Simulation summary

We ran DFT-r2SCAN on monoclinic lithium triniobate in C2/c and found that its averaged Li self-IFC is 33 N/m, its averaged Nb self-IFC is 496 N/m and its averaged O self-IFC is 223 N/m.

We ran DFT-r2SCAN on melilite-type ZnSr₂Ge₂O₇ and found that its Fröhlich coupling constant α for electrons is 2.40, its stabilisation energy of the electron polaron is 121 meV, its effective mass of the electron polaron is 0.65 m0 and its mean polar LO phonon energy is 49 meV.

When triclinic PdSi₃P₂ in P1 is calculated with DFT-r2SCAN (remark: signs depend on the cell's orientation), the piezo constant e31 is -0.06 C m⁻², the piezo constant e32 is -0.04 C m⁻², the piezo constant e33 is 0.19 C m⁻², the piezo constant e34 is -0.27 C m⁻², the piezo constant e35 is 0.06 C m⁻² and the piezo constant e36 is 0.02 C m⁻².

When valence-band holes in hexagonal PdLi₂ in P6/mmm is calculated with HSE06 + SOC, the 600 K Seebeck coefficient when doped to 1e+18 carriers per cubic centimeter is -6 uV/K, the 600 K Seebeck coefficient when doped to 1e+19 carriers per cubic centimeter is -6 uV/K, the 600 K Seebeck coefficient when doped to 1e+20 carriers per cubic centimeter is -6 uV/K and the 600 K Seebeck coefficient when doped to 1e+21 carriers per cubic centimeter is -6 uV/K.

When C5H8N2S in Cmcm is calculated with r2SCAN+rVV10 (remark: has imaginary modes; without LO-TO splitting), the highest Γ-point phonon frequency is 3246 cm^-1.

When rhombohedral Pd₃NiCaO₈ in R3̄m (at T = 300 K) is calculated with r2SCAN+U, the force from third-order IFCs as % of that from second-order IFCs at classical thermal displacements is 14, the four-phonon share of heat-carrying phonon scattering in per cent is 4 and the wave-like tunneling share of κ_L in percent is 2.

When NASICON Ti₂P₃O₁₂ is calculated with DFT-r2SCAN, the rms atomic displacement of titanium per Cartesian direction at 0 K is 0.042 Å, the rms atomic displacement of phosphorus per Cartesian direction at 0 K is 0.041 Å and the rms atomic displacement of oxygen per Cartesian direction at 0 K is 0.064 Å.

When tetragonal Ga₂ZnSiAs₄ in I4̄2m is calculated with DFT-r2SCAN, the maximum Pockels coefficient r_max is 2.83 pm/V, the maximum n³r is 108 pm/V and the maximum electro-optic figure of merit n³r/ε (ε along the field) is 8.17 pm/V.

We ran r2SCAN + SOC on electrons in Sr8Sb4OF2 in I4/mmm and found that its 300 K Seebeck coefficient when doped to 1e+18 carriers per cubic centimeter is -372 uV/K, its 300 K Seebeck coefficient when doped to 1e+19 carriers per cubic centimeter is -196 uV/K, its 300 K Seebeck coefficient when doped to 1e+20 carriers per cubic centimeter is -88 uV/K and its 300 K Seebeck coefficient when doped to 1e+21 carriers per cubic centimeter is -20 uV/K.

We ran HSE06 + SOC on electrons in Cs2Hg3S4 in Ibam and found that its 600 K Seebeck coefficient when doped to 1e+18 carriers per cubic centimeter is -433 uV/K, its 600 K Seebeck coefficient when doped to 1e+19 carriers per cubic centimeter is -240 uV/K and its 600 K Seebeck coefficient when doped to 1e+20 carriers per cubic centimeter is -87 uV/K.

We ran HSE06 + SOC on CB electrons in triclinic C₁₂H₁₂Br₂CdN₂O₂ in P1̄ and found that its 300 K Seebeck coefficient when doped to 1e+18 carriers per cubic centimeter is -604 uV/K, its 300 K Seebeck coefficient when doped to 1e+19 carriers per cubic centimeter is -407 uV/K, its 300 K Seebeck coefficient when doped to 1e+20 carriers per cubic centimeter is -217 uV/K and its 300 K Seebeck coefficient when doped to 1e+21 carriers per cubic centimeter is -54 uV/K.

We ran PBEsol + SOC on rhombohedral Tl₂Pd₃S₂ in R3̄m and found that its λ_ep is 0.35, its percentage of the electron-phonon coupling constant λ from the three lowest branches is 29 %, its superconducting T_c is 0.00 K, its superconducting Tc from anisotropic theory is 0.00 K, its Sommerfeld constant γ including the electron-phonon factor (1 + λ) is 9.3 mJ/(K² mol of formula units) and its DOS at E_F summed over both spin channels is 0.42 per eV per atom.

When delta-Al₃Ni₂ (at T = 300 K) is calculated with DFT-r2SCAN (remark: metallic, and in good metals electrons carry most of the heat; the lattice part leaves out scattering by electrons, so may be too high), the carrier thermal conductivity at room temperature according to the Wiedemann–Franz law is 150 W/m·K, the κ_lat is 14 W/m·K, the lattice thermal conductivity κ_pure of isotopically pure material is 14 W/m·K, the lattice thermal conductivity κ_L for 100 nm grains is 8.4 W/m·K, the lattice heat diffusivity is 5.1 mm²/s, the isochoric heat capacity per unit volume is 2.68 MJ/(m³ K) and the anharmonic linewidth/frequency (heat-capacity-weighted, %) is 0.95.

When orthorhombic Al₅As₂PSe₃ in Pmm2 is calculated with DFT-r2SCAN, the high-frequency edge of the phonon DOS is 457 cm^-1, the highest long-wavelength LO phonon frequency ω_LO is 457 cm^-1, the mean vibrational frequency is 239 cm^-1, the Debye characteristic temperature from the first moment of the phonon spectrum is 458 K, the largest gap in the phonon spectrum is 12 cm^-1 and the phonon zero-point energy E_ZP is 44.4 meV/atom.

When triclinic In₂ZnTeS₃ in P1 is calculated with r2SCAN + SOC, the σ/τ at zero doping and T = 900 K is 0.00040 ×10¹⁸ per Ω m s.

We ran r2SCAN+rVV10 on monoclinic Pb₅BaS₆ in C2/m and found that its phonon free energy F_ph(50 K) is 20 meV/atom, its phonon free energy F_ph(100 K) is 12 meV/atom, its phonon free energy F_ph(200 K) is -18 meV/atom, its phonon free energy F_ph(298 K) is -59 meV/atom, its phonon free energy F_ph(600 K) is -229 meV/atom and its phonon free energy F_ph(1000 K) is -515 meV/atom.